Computed values

MgLa2Cu3Al4 [P-4m2] / PET-OMAD-S (machine-learned potential) (remark: doubtful: it relaxed to a cell whose proportions differ from the given one's by over 8%) / second-order elastic constant C44: 32.71 GPa / VRH Poisson's ratio: 0.361 / polycrystalline longitudinal sound velocity: 4.414 km s⁻¹ / aggregate shear-wave velocity VS: 2.061 km s⁻¹ / Debye temperature ΘD from the average sound velocity: 258.0 K
Ti6In2N [P-3m1, No. 164] / PET-OMat-S (machine-learned potential) (remark: doubtful: the cell is unstable against strain in DFT) / second-order elastic constant C44: 56.90 GPa / VRH Poisson's ratio: 0.285 / polycrystalline longitudinal sound velocity: 5.674 km s⁻¹ / aggregate shear-wave velocity VS: 3.110 km s⁻¹ / Debye temperature ΘD from the average sound velocity: 406.5 K
La2SmAg [I4/mmm] / MACE-MPA-0 (machine-learned potential) (remark: not the ground state) / second-order elastic constant C44: 25.71 GPa / VRH Poisson's ratio: 0.274 / polycrystalline longitudinal sound velocity: 3.000 km s⁻¹ / aggregate shear-wave velocity VS: 1.675 km s⁻¹ / Debye temperature ΘD from the average sound velocity: 175.9 K
Ta2AuNiCu2In2 [P-4m2] / SevenNet-l3i5 (machine-learned potential) (remark: doubtful: it relaxed to a cell whose proportions differ from the given one's by over 8%) / second-order elastic constant C44: 30.86 GPa / VRH Poisson's ratio: 0.415 / polycrystalline longitudinal sound velocity: 3.934 km s⁻¹ / aggregate shear-wave velocity VS: 1.503 km s⁻¹ / Debye temperature ΘD from the average sound velocity: 201.2 K
NaRhF6 [R-3, No. 148] / SevenNet-l3i5 (machine-learned potential) / second-order elastic constant C44: 12.75 GPa / VRH Poisson's ratio: 0.177 / polycrystalline longitudinal sound velocity: 2.467 km s⁻¹ / aggregate shear-wave velocity VS: 1.546 km s⁻¹ / Debye temperature ΘD from the average sound velocity: 203.0 K
Ba2AuP [R3m, No. 160] / PET-OMat-S (machine-learned potential) / second-order elastic constant C44: 12.15 GPa / VRH Poisson's ratio: 0.285 / polycrystalline longitudinal sound velocity: 2.745 km s⁻¹ / aggregate shear-wave velocity VS: 1.505 km s⁻¹ / Debye temperature ΘD from the average sound velocity: 148.6 K
CaAgZnSi2 [I-4m2, No. 119] / MACE-MPA-0 (machine-learned potential) / second-order elastic constant C44: 38.42 GPa / VRH Poisson's ratio: 0.282 / polycrystalline longitudinal sound velocity: 5.003 km s⁻¹ / aggregate shear-wave velocity VS: 2.757 km s⁻¹ / Debye temperature ΘD from the average sound velocity: 344.4 K
Ac2HfN2Se2 [I4/mmm, No. 139] / SevenNet-0 (machine-learned potential) / second-order elastic constant C44: 30.41 GPa / VRH Poisson's ratio: 0.299 / polycrystalline longitudinal sound velocity: 4.261 km s⁻¹ / aggregate shear-wave velocity VS: 2.282 km s⁻¹ / Debye temperature ΘD from the average sound velocity: 274.0 K